First-principles data

[r2SCAN+D3(BJ)] cuprous hexafluoroantimonate in P-31c: mean atomic volume = 13.4 Å³ per atom